First-principles data

Calculations on ordered Sn0.3Si0.7 in No. 8 with r2SCAN meta-GGA yield a cell parameter a of 13.54 Å, a cell length b of 4.078 Å, a c-axis lattice parameter of 9.997 Å, a ρ_calc of 3.815 g/cm³, a mean nearest-neighbor separation of 2.425 Å and an angle β between the conventional lattice vectors a and c of 119.4 degrees.
Calculations on La3Pd2 in I4/mmm with r2SCAN meta-GGA (remark: doubtful: it relaxed to a cell whose proportions differ from the given one's by over 8%) yield an electronic density of states near the Fermi level (within about 0.2 eV) of 1.174 states/eV per atom.
Calculations on Co4Cu3 in No. 139 (uniaxially strained by -3% along [100]) with vdW-DF-cx yield a calculated band gap of 0.00 eV.
Calculations on HfAlNbN3 in No. 156 with r2SCAN meta-GGA yield an electronic density of states near the Fermi level (within about 0.4 eV) of 0.191 states/eV per atom.
Calculations on NiTe2O6F2 in P-3 with N12 (remark: doubtful) yield a hole effective mass (harmonic mean over directions) of 4.212 m₀.
With MACE-MPA-0 (machine-learned potential), we obtain for Ca4Zn2N2BiSb in No. 123 a GH of 36.85 GPa, an E_VRH of 91.03 GPa, an elastic stiffness coefficient c11 of 97.40 GPa, an elastic stiffness coefficient c12 of 21.58 GPa, an elastic stiffness coefficient c13 of 41.89 GPa and an elastic stiffness coefficient c33 of 119.5 GPa.
Calculations on C32H30O8S2 in P-1 (at 0.5 GPa) with DFT-LDA (remark: doubtful: the k-points may have missed a band edge, or a crossing of bands) yield a CBM effective mass of 4.01 m₀.
With M05-2X, we obtain for NdCN2F in No. 63 a largest atomic spin magnetic moment of 3.931 μ_B.
With DFT (PBEsol), we obtain for CaMg2S3 in No. 15 (remark: doubtful) a CBM effective mass of 0.44 m₀.
With DFT (PBEsol), we obtain for SrSc2TiO6 in No. 123 a volume of 12.4 Å³ per atom.
Calculations on Y2FeAu in No. 123 (+1.5% (001) biaxial strain) with DFT (PBEsol) yield an electronic density of states near the Fermi level (within about 0.2 eV) of 1.081 states/eV per atom, a ⟨vF⟩ of 3.220 10⁵ m/s, a degree of spin polarisation around EF of -38.32 %, a largest atomic spin magnetic moment of 1.709 μ_B, an orbital moment m_orb of the most strongly magnetic element of 0.060 μ_B and an average in-plane stress (tensile positive) of 1.248 GPa.
Calculations on In3GaTeSe2S in No. 1 with PET-OMAD-S (machine-learned potential) (remark: doubtful: it includes the strain energy of another functional's geometry) yield an E_f of -0.44 eV per atom.
Calculations on CsRbK2Sr4Bi4 in No. 107 with GLLB-SC yield a CBM effective mass of 0.21 m₀.
Calculations on ScAl6GaN8 in No. 156 (uniaxially strained by +3.6% along [0001]) with MN15-L yield a strong-absorption onset (α = 10 μm⁻¹) of 4.227 eV, a reflectance at 589 nm of 14.18 %, a n(589 nm) of 2.208, an imaginary part of the refractive index at 589 nm of 0.000, a n(193 nm) of 2.572 and an imaginary part of the refractive index at 193 nm of 0.760.
With MACE-MPA-0 (machine-learned potential), we obtain for Ru2IrO6 in No. 164 (-1.6% (0001) biaxial strain) an elastic strain energy of 6.021 meV/atom and an average in-plane stress (tensile positive) of -6.228 GPa.
With optB88-vdW, we obtain for FeSbO4 in I41md (+2.4% biaxial strain in the (001) plane) a largest atomic spin magnetic moment of 3.867 μ_B.
Calculations on MgNi2Te3 in No. 182 (+1.6% (0001) biaxial strain) with SCAN yield an electronic density of states near the Fermi level (within about 0.4 eV) of 0.583 states/eV per atom.
With PBEsol+D3(BJ), we obtain for C10H6Br2CuI4N2 in P-1 a magnetic moment per atom of 0.04 Bohr magnetons per atom.
Calculations on Sn2SeTe in Cm (-1% uniaxial strain along [100]) with r²SCAN+rVV10 yield a cell parameter a of 11.85 Å, a cell length b of 4.326 Å, a c-axis lattice parameter of 4.649 Å, a ρ_calc of 6.187 g/cm³, a mean nearest-neighbor separation of 2.797 Å and a distance from tellurium to the closest atom in its first coordination shell of 2.973 Å.
With DFT-LDA, we obtain for NaVN2 in No. 227 (remark: doubtful) a hole effective mass (harmonic mean over directions) of 0.267 m₀.
With DFT-LDA, we obtain for rhodochrosite (MnCO3) (uniaxial [0001] strain of +2%, laterally clamped) a calculated Eg^dir of 2.135 eV.
With DFT (PBEsol), we obtain for MoCo4Ga3 in No. 139 a ρ_calc of 9.408 g/cm³, a mean nearest-neighbor separation of 2.484 Å, a cell parameter a of 4.087 Å, a c-axis lattice parameter of 11.43 Å and a ⟨d⟩ from the Mo site to its 8 NNs of 2.496 Å.
Calculations on Pb3Zn3SeTe5 in No. 8 with DFT (PBEsol) yield a volume of 30.8 Å³ per atom.
With DFT (PBEsol), we obtain for NbSb in No. 198 a polycrystalline Poisson's ratio ν (Hill average) of 0.271, a vL (polycrystal) of 5.324 km s⁻¹, a vt (polycrystal) of 2.985 km s⁻¹ and a Debye temperature from elastic constants of 366.9 K.